{"formula": "Li2YO6I", "sg": "R-3", "case": "at 8 GPa", "xc": "HSE06+BSE", "binding energy of the lowest Q = 0 exciton [eV]": 1.590, "lowest bright exciton energy [eV]": 4.552, "index of refraction n at a wavelength of 589 nm accounting for electron-hole attraction": 1.950}
{"formula": "LiAlSi2O6", "sg": "C222", "xc": "HSE06+BSE", "binding energy of the lowest Q = 0 exciton [eV]": 1.264, "lowest bright exciton energy [eV]": 6.146, "index of refraction n at a wavelength of 589 nm accounting for electron-hole attraction": 1.617, "observed": "LiAlSi2O6 (spodumene, C2/c): refractive index = 1.66 (at 589 nm, approximate average for gem material)"}
{"formula": "Li2SnO3", "sg": "Cmmm", "case": "+2.4% uniaxial strain along [100], other dimensions held", "xc": "HSE06+BSE", "binding energy of the lowest Q = 0 exciton [eV]": 0.504, "lowest bright exciton energy [eV]": 3.724, "index of refraction n at a wavelength of 589 nm accounting for electron-hole attraction": 1.919}
{"formula": "ordered Mg0.75Cd0.25O", "sg": "P-6m2", "xc": "HSE06+BSE", "binding energy of the lowest Q = 0 exciton [eV]": 0.499, "lowest bright exciton energy [eV]": 2.657, "index of refraction n at a wavelength of 589 nm accounting for electron-hole attraction": 1.971}
{"formula": "calcium zirconium trioxide", "sg": "R3c", "xc": "HSE06+BSE", "binding energy of the lowest Q = 0 exciton [eV]": 0.914, "lowest bright exciton energy [eV]": 5.386, "index of refraction n at a wavelength of 589 nm accounting for electron-hole attraction": 2.078, "observed": "CaZrO3 (orthorhombic perovskite, Pnma): refractive index = 2.05 (at 589 nm, least principal value)"}
{"formula": "YBO2S", "sg": "Cmc2_1", "xc": "G0W0+BSE", "binding energy of the lowest Q = 0 exciton [eV]": 0.902, "lowest bright exciton energy [eV]": 4.538, "index of refraction n at a wavelength of 589 nm accounting for electron-hole attraction": 1.952}
{"formula": "boron nitride", "sg": "P-6m2", "case": "at 4.5 GPa", "xc": "HSE06+BSE", "binding energy of the lowest Q = 0 exciton [eV]": 0.465, "index of refraction n at a wavelength of 589 nm accounting for electron-hole attraction": 2.238, "observed": "BN (cubic (zincblende), F-43m) at ambient pressure: refractive index = 2.117 (at 589 nm, 300 K); BN (hexagonal, P63/mmc) at ambient pressure: exciton binding energy = 0.13 eV"}
{"formula": "La2CN2O2", "sg": "P-3m1", "xc": "HSE06+BSE", "remark": "doubtful", "binding energy of the lowest Q = 0 exciton [eV]": 0.774, "index of refraction n at a wavelength of 589 nm accounting for electron-hole attraction": 2.088}